First-principles data

orthorhombic Co3Pt3Ni2 (Fmmm); r2SCAN; E_f -0.1 eV per atom
AlB2-type NbB2; mBEEF; E_f -0.7 eV per atom; vs experiment: formation enthalpy = -59 kcal/mol (298 K)
tetragonal RuCuSn (P4/nmm); PBEsol; E_f 0.2 eV per atom
monoclinic Y4Hf3ZrPb4 (C2/m); HSE06; E_f -0.4 eV per atom